According to r²SCAN, tetragonal WRhNi2 (I4/mmm) ((100) plane strained biaxially by -1.5%, remaining dimensions unchanged) has a mean nearest-neighbour distance of 2.567 Å, a minimum first-shell coordination distance d_min of W of 2.567 Å and a longest W–neighbour distance in the first coordination sphere of 2.598 Å. According to r²SCAN, hexagonal Hf3Ta3GeSi2 (P-62m) has a volume per atom of 17.7 Å³/atom. According to HSE06, Ga4NP2As (P3m1) (P3m1 order with 20% unlike pairs) has a DOS within ~0.4 eV of EF of 0.035 states/eV per atom. According to PET-OMat-S (machine-learned potential), ScTiFe2 (P4/mmm) has a lowest zone-centre optic mode frequency (negative when imaginary) of 133.8 cm^-1.